According to PBEsol ΔSCF on r2SCAN+rVV10 geometries, a C atom (in C4H10Ga; bonded to 2 H, C and Ga; one of 2 alike) of reacted GaEt3 (split into C4H10Ga (on Ge) and C2H5 (on Si)) on bare Si0.5Ge0.5(100) in the p(2×2) buckled-dimer reconstruction (coverage 0.82 per nm²) (remark: not checked against measurements; one random arrangement of the alloy; other products may be lower) has a C 1s binding energy shift referenced to C bonded to 2 H, C and Ga in gaseous triethylgallium of -0.78 eV. According to HSE06 ΔSCF on r2SCAN+rVV10 geometries, a C atom (bonded to 3 H and N; one of 8 alike) of intact adsorbed Sn(NMe2)4 on hydroxylated monoclinic ZrO2(-111) surface (4.5 bridging OH/nm²) (coverage 0.75 per nm²) (remark: not checked against measurements; a bond of the surface opens) has a XPS chemical shift of C 1s relative to carbon bonded to 3 H and N in gaseous tetrakis(dimethylamino)tin of -1.18 eV. According to HSE06 ΔSCF on r2SCAN+rVV10 geometries, a C atom (in C4H10AlO; bonded to 2 H, C and Al) of the adsorbed product of the step O-AlEt2* + H2O2 → O-AlEt(OEt)* + H2O (earlier: AlEt3 monomer binds at O-H and loses Et as C2H6) on hydroxylated α-Al2O3(0001) (15.3 bridging OH/nm²) (coverage 0.73 per nm²) (remark: not checked against measurements; the product may have lower forms) has a C 1s binding energy minus that of C with bonds to 2 H, C and Al in triethylaluminium vapour of -1.66 eV. At the PBEsol ΔSCF on r2SCAN+rVV10 geometries level, a C atom (in CH3N; bonded to 3 H and N) of the adsorbed product of the step NMe2* → NMe* + CH3* (earlier: NMe2 is adsorbed alone) on Rh(111) (clean surface) (coverage 1.01 per nm²) (remark: not checked against measurements; the product may have lower forms) shows a core-level C 1s binding-energy shift (relative to C bonded to 3 H and N in gaseous HNMe2, after adding the adsorbate-free surface's work function) of -0.95 eV. According to HSE06 ΔSCF on r2SCAN+rVV10 geometries, a C atom (bonded to 3 H and N, and to Hf of the surface) of intact adsorbed ZrCp(NMe2)3 on clean (-111) face of HfO2 in the monoclinic phase (coverage 0.76 per nm²) (remark: not checked against measurements) has a ΔEB(C 1s) vs. gas-phase CpZr[N(CH3)2]3 (C bonded to 3 H and N) of 0.20 eV. At the RPBE ΔSCF on r2SCAN+rVV10 geometries level, a C atom (bonded to 3 H and N; one of 4 alike) of intact adsorbed Hf(NEtMe)4 on bare, unpassivated NiSi(010) (space group No. 62, Pnma setting, b shortest) (coverage 0.44 per nm²) (remark: not checked against measurements; the thin slab distorts; the surface is metastable, as it has a lower form; a charge-transfer final state, so the main line may lie higher) shows a core-level C 1s binding-energy shift (relative to C bonded to 3 H and N in gaseous Hf(NEtMe)4, a mean over 4 such atoms, after adding the adsorbate-free surface's work function) of 0.16 eV. According to r2SCAN ΔSCF on r2SCAN+rVV10 geometries, a C atom (in C9H17N2Zr; bonded to H, 2 C and Zr; one of 5 alike) of the adsorbed product of the step ZrCp(NMe2)3 → Zr(C5H5)(NMe2)2* + NMe2* on bare Ge(100), with buckled dimers (p(2×2)) (coverage 0.78 per nm²) (remark: not checked against measurements; the product may have lower forms; less sure, as electrons probably drifted into a level that the hole pulls down) has a C 1s CLS vs. gaseous ZrCp(NMe2)3 (C bonded to H, 2 C and Zr) of 0.12 eV and a final-state (screening) part of the C 1s shift (relative to C bonded to H, 2 C and Zr in gaseous ZrCp(NMe2)3) of -1.52 eV. At the HSE06 ΔSCF on r2SCAN+rVV10 geometries level, a C atom (in C2H5; bonded to 3 H and C) of reacted ZnEt2 (split into C2H5Zn (on N) and C2H5 (on Si)) on bare β-Si3N4(10-10) (coverage 0.76 per nm²) (remark: not checked against measurements; other products may be lower) shows a ΔEB(C 1s) versus C bonded to 3 H and C in ZnEt2 vapour of 0.08 eV. According to PBEsol ΔSCF on r2SCAN+rVV10 geometries, a C atom (in CH3; bonded to 3 H, and to O of the surface) of reacted AlMe2(OiPr) (split into C4H10AlO (on Cu and O) and CH3 (on O)) on bare Cu2O(111) (coverage 0.81 per nm²) (remark: not checked against measurements; another termination may be more stable; the surface is metastable, as it has a lower form; includes a rearrangement of the slab; other products may be lower; less sure, as electrons probably drifted into a level that the hole pulls down) has a C 1s photoelectron binding-energy shift ΔEb, taking C bonded to 3 H and Al in gaseous Me2Al(O-i-Pr) as zero of 1.65 eV. At the RPBE ΔSCF on r2SCAN+rVV10 geometries level, a C atom (bonded to O and Mo, and to 2 Si and Ti of the surface; one of 2 alike) of intact adsorbed Mo(CO)6 on clean C54-TiSi2(001) slab (coverage 0.64 per nm²) (remark: not checked against measurements; the thin slab distorts; the surface is metastable, as it has a lower form; at best metastable, as a reacted form is lower) shows a C 1s core-level shift (work function of the adsorbate-free surface added) with respect to C bound to O and Mo in gaseous molybdenum hexacarbonyl of -5.18 eV. At the PBEsol ΔSCF on HSE06 geometries level, a C atom (bonded to 1 H at 1.08 Å and 3 C at 1.64 to 1.65 Å; 0.9 Å from the defect's centre; 0.9 Å into the 4H-SiC from the interface at the Si face (0001) of 4H-SiC) at a regular C-C bond with added F (charge -1; 0.2 Å into the 4H-SiC from the interface at the Si face (0001) of 4H-SiC) in a stack of SiO2 on the polar faces of 4H-SiC (model 4) (remark: atoms' shifts narrowly missed their lab check; one small model of the interface; the passivant doesn't stay bonded at the defect) shows a C 1s BE shift (reference: mean peak position inside defect-free 4H-SiC) of 2.01 eV, a C 1s initial-state shift with respect to the average binding energy in the interior of the 4H-SiC without the defect of 1.60 eV and a screening term in ΔEB(C 1s), with the mean line inside the defect-free 4H-SiC taken as zero of 0.41 eV. According to r2SCAN ΔSCF on r2SCAN+rVV10 geometries, a C atom (in C5MoO5; bonded to O and Mo) of reacted Mo(CO)6 (split into C5MoO5 (on Cu) and CO (on Cu)) on Cu(100) (clean surface) (coverage 0.99 per nm²) (remark: not checked against measurements; other products may be lower; a charge-transfer final state, so the main line may lie higher) has a C 1s core-level shift (work function of the adsorbate-free surface added) with respect to C bound to O and Mo in gaseous molybdenum hexacarbonyl of -2.63 eV and a final-state (screening) part of the C 1s shift (relative to C bonded to O and Mo in gaseous hexacarbonylmolybdenum, after adding the adsorbate-free surface's work function) of -2.46 eV. According to r2SCAN ΔSCF on r2SCAN+rVV10 geometries, a C atom (in CH5GaN; bonded to 3 H and Ga) of the adsorbed product of the step N-GaMe2* + NH3 → N-GaMe(NH2)* + CH4 (earlier: GaMe3 binds at N-H and loses Me as CH4) on (10-10) surface of GaN with one NH2 group bound to each outermost gallium atom and one hydrogen atom to each outermost nitrogen atom (coverage 1.01 per nm²) (remark: not checked against measurements; the product may have lower forms) has a ΔBE(C 1s) vs. C bonded to 3 H and Ga in GaMe3(g) of -1.42 eV, an initial-state C 1s CLS vs. C bonded to 3 H and Ga in gas-phase GaMe3 of -0.01 eV and a C 1s CLS final-state contribution (ref. C bonded to 3 H and Ga, gaseous TMGa) of -1.41 eV. At the PBEsol ΔSCF on r2SCAN+rVV10 geometries level, a C atom (in C2H6N; bonded to 3 H and N; one of 2 alike) of the adsorbed product of the step W(NtBu)2(NMe2)2 → W(NtBu)2(NMe2)* + NMe2* on clean (100)-oriented TiN surface (coverage 0.86 per nm²) (remark: not checked against measurements; the product may have lower forms; the hole is probably overscreened in this small cell) shows a core-level C 1s binding-energy shift (relative to C bonded to 3 H and N in gaseous W(NtBu)2(NMe2)2, after adding the adsorbate-free surface's work function) of -2.18 eV. At the r2SCAN ΔSCF on r2SCAN+rVV10 geometries level, a C atom (bonded to H and 2 C, and to 2 Co of the surface) of intact adsorbed MgCp2 on bare Co(0001) (coverage 1.19 per nm²) (remark: not checked against measurements; partly dissociated, with a bond stretched by over 18%; at best metastable, as a reacted form is lower) shows a core-level C 1s binding-energy shift (relative to C bonded to H, 2 C and Mg in gaseous MgCp2, after adding the adsorbate-free surface's work function) of -0.32 eV, an initial-state part of the C 1s shift (relative to C bonded to H, 2 C and Mg in gaseous MgCp2, after adding the adsorbate-free surface's work function) of 2.32 eV and a final-state (screening) part of the C 1s shift (relative to C bonded to H, 2 C and Mg in gaseous MgCp2, after adding the adsorbate-free surface's work function) of -2.64 eV. At the PBEsol ΔSCF on r2SCAN+rVV10 geometries level, a C atom (in a molecule with no bond to the surface; bonded to H and 2 C; one of 5 alike) of intact adsorbed benzaldehyde on SiO2 (amorphous, Si-CH3 coverage 4.1 nm⁻²) (coverage 0.69 per nm²) (remark: not checked against measurements; one small patch, and a learned potential made the glass; at best metastable, as a reacted form is lower) shows a core-level C 1s binding-energy shift (relative to C bonded to H and 2 C in gaseous benzaldehyde, a mean over 5 such atoms) of -1.12 eV. At the PBEsol ΔSCF on r2SCAN+rVV10 geometries level, a C atom (in C3H9Si; bonded to 3 H and Si; one of 3 alike) of reacted SiMe3Cl (split into C3H9Si (on O) and Cl (on Ga)) on clean β-Ga2O3(010) surface (coverage 0.73 per nm²) (remark: not checked against measurements; the surface is metastable, as it has a lower form; other products may be lower) shows a C 1s binding energy shift relative to C bonded to 3 H and one Si in gas-phase SiMe3Cl of -0.38 eV. According to RPBE ΔSCF on r2SCAN+rVV10 geometries, a C atom (bonded to 3 H and C) of intact adsorbed BuPO3H2 on Ru(0001), with a quarter layer of O in hcp hollows (2×2) (coverage 0.57 per nm²) (remark: not checked against measurements) has a core-level C 1s binding-energy shift (relative to C bonded to 3 H and C in gaseous BuPO3H2, after adding the adsorbate-free surface's work function) of -1.33 eV. According to RPBE ΔSCF on r2SCAN+rVV10 geometries, a C atom (bonded to 3 H and C; one of 12 alike) of intact adsorbed Hf(OtBu)4 on bare Mo(110) (coverage 0.65 per nm²) (remark: not checked against measurements) has a core-level C 1s binding-energy shift (relative to C bonded to 3 H and C in gaseous Hf(OtBu)4, after adding the adsorbate-free surface's work function) of -0.68 eV. According to r2SCAN ΔSCF on r2SCAN+rVV10 geometries, a C atom (in C2H5Zn; bonded to 2 H, C and Zn) of the adsorbed product of the step ZnEt2 → ZnEt* + Et* on W(110) slab with a p(2×1) array of O adatoms in threefold-coordinated hollows (½ monolayer) (coverage 0.88 per nm²) (remark: not checked against measurements; the product may have lower forms) has a core-level C 1s binding-energy shift (relative to C bonded to 2 H, C and Zn in gaseous ZnEt2, after adding the adsorbate-free surface's work function) of -1.23 eV, an initial-state part of the C 1s shift (relative to C bonded to 2 H, C and Zn in gaseous ZnEt2, after adding the adsorbate-free surface's work function) of 0.77 eV and a final-state (screening) part of the C 1s shift (relative to C bonded to 2 H, C and Zn in gaseous ZnEt2, after adding the adsorbate-free surface's work function) of -2.00 eV. At the r2SCAN ΔSCF on r2SCAN+rVV10 geometries level, a C atom (bonded to 3 C) of intact adsorbed Pt(MeCp)Me3 on OH-terminated amorphous InGaZnO4 (6.9 OH nm⁻²) (coverage 0.86 per nm²) (remark: not checked against measurements; one small patch, and a learned potential made the glass; the surface is metastable, as it has a lower form; partly dissociated, with a bond stretched by over 18%; a bond of the surface opens) shows a core-level C 1s binding-energy shift (relative to C bonded to 3 C and Pt in gaseous Pt(MeCp)Me3) of -1.65 eV, an initial-state part of the C 1s shift (relative to C bonded to 3 C and Pt in gaseous Pt(MeCp)Me3) of -0.76 eV and a final-state (screening) part of the C 1s shift (relative to C bonded to 3 C and Pt in gaseous Pt(MeCp)Me3) of -0.89 eV. According to r2SCAN ΔSCF on r2SCAN+rVV10 geometries, a C atom (in C5H5Ru; bonded to H, 2 C and Ru; one of 5 alike) of the adsorbed product of the step RuCp2 → Ru(C5H5)* + C5H5* on Ta(110) (clean surface) (coverage 0.81 per nm²) (remark: not checked against measurements; the product may have lower forms) has a vacuum-referenced C 1s binding-energy shift (work function of the adsorbate-free surface added) vs. C bonded to H, 2 C and Ru in gas-phase bis(cyclopentadienyl)ruthenium of -0.95 eV, an initial-state part of the C 1s shift (relative to C bonded to H, 2 C and Ru in gaseous RuCp2, after adding the adsorbate-free surface's work function) of 1.19 eV and a final-state (screening) part of the C 1s shift (relative to C bonded to H, 2 C and Ru in gaseous RuCp2, after adding the adsorbate-free surface's work function) of -2.14 eV. According to HSE06 ΔSCF on r2SCAN+rVV10 geometries, a C atom (in C6H16N, which has no bond to the surface; bonded to 2 H, N and C; one of 3 alike) of reacted NEt3 (turned into C6H16N (with H from the slab, with no bond to the surface)) on hydroxylated anatase TiO2(001) at a terminal OH coverage of 4.7 nm⁻² (coverage 0.78 per nm²) (remark: not checked against measurements; the real surface's full reconstruction is left out; other products may be lower) has a core-level C 1s binding-energy shift (relative to C bonded to 2 H, N and C in gaseous NEt3) of 1.30 eV.